PBEsol predicts that the (10-10) surface of ThRhGa in P-62m (12.3 Å film) has a density of states within about 0.2 eV of the Fermi level of 0.685 states/eV per atom. PBEsol predicts that a neutral missing Mg atom (v_Mg) (next to 10 Mg and 2 Sb) in AgMg14Sb in P-6m2, hexagonal (32 atoms per supercell) has a density of states within about 0.4 eV of the Fermi level of 0.422 states/eV per atom. PET-OMat-S (machine-learned potential) gives the (11-20) Cd2S3Te2Zn3 surface in R3m, rhombohedral (film thickness 4.2 Å) a surface energy of 0.12 J/m2. r2SCAN+SOC predicts that the (11-20) Al2ILa2 surface in P6_3/mmc, hexagonal (film thickness 8.7 Å) has a work function of 3.28 eV.